free-standing (011) slab of polar orthorhombic (Pca21) Hf0.5Zr0.5O2 with 5 cation layers, adsorbate-free, polar along c, Hf and Zr ordered in alternate layers; r2SCAN+rVV10 (remark: not checked against measurements; it may have no barrier to the lower form; only metastable); eff. coordination no., cation layer 1 from the positive-polarization side: 5.3; eff. coordination no., cation layer 2 from the positive-polarization side: 6.7; eff. coordination no., cation layer 3 from the positive-polarization side: 6.4; eff. coordination no., cation layer 4 from the positive-polarization side: 6.4; eff. coordination no., cation layer 5 from the positive-polarization side: 5.2